First-principles data

| crystal | space group | functional | remark | result |
|---|---|---|---|---|
| CsSrCaO$_6$Cl | R3 | DFT-LDA | doubtful | hole effective mass (harmonic mean over directions) 4.891 m₀ |
| NiCu$_{10}$Al$_3$ | P3m1 | PET-OMat-S (machine-learned potential) | - | single-crystal elastic constant C44 52.29 GPa; Poisson's ratio (Hill) 0.327; longitudinal sound speed in the polycrystalline material 5.183 km s⁻¹; polycrystalline shear wave velocity 2.629 km s⁻¹; elastic-constant Debye temperature T$_D$ 378.5 K |
| Sn3ZnS4 | R-3m | DFT (PBEsol) | - | volume 21.6 Å³ per atom |
| RbBe4As2P | C2/m | PBE0 | - | calculated minimum direct energy gap 2.111 eV |